{"compound": "full-Heusler Rh2MnSn", "method": "PBEsol", "formation energy [eV/atom]": -0.41}
{"compound": "ordered Sn0.25Ge0.75Se0.75Te0.25", "space_group": "Pm", "method": "PET-OMAD-S (machine-learned potential)", "remark": "doubtful: it includes the strain energy of another functional's geometry", "formation energy [eV/atom]": -0.22}
{"compound": "Ti3IrSi4", "space_group": "Pm", "method": "r²SCAN", "formation energy [eV/atom]": -0.65}
{"compound": "TiPt3Si4", "space_group": "Pm", "method": "r²SCAN", "remark": "doubtful: it includes the strain energy of another functional's geometry", "formation energy [eV/atom]": -0.63}
{"compound": "KLaSn2Te6", "space_group": "P4/mmm", "method": "PET-OMAD-S (machine-learned potential)", "formation energy [eV/atom]": -0.49}
{"compound": "YScAlN3", "space_group": "P3m1", "method": "PET-MAD-S 1.6+D3(BJ) (machine-learned potential)", "formation energy [eV/atom]": -1.82}
{"compound": "Al2NP", "space_group": "R3m", "method": "PET-MAD-S 1.6 (machine-learned potential)", "formation energy [eV/atom]": -0.81}
{"compound": "CeCuBi", "space_group": "F-43m", "method": "PET-OMat-S (machine-learned potential)", "formation energy [eV/atom]": -0.40}